Task: estimate the HSE06 hybrid DFT result for an Ir substitutional on Ge in Ge4Se3S in P-1, triclinic (ordered alloy, 2i site coordinated by 1 S and 2 Se, mean distance 2.53 Å).
Answer: shortest Ir–Ge separation, defect charge -2 2.44 Å, Ir off-site displacement, q = -2 0.88 Å, shortest Ir–Ge separation, defect charge -3 2.40 Å and Ir off-site displacement, q = -3 0.86 Å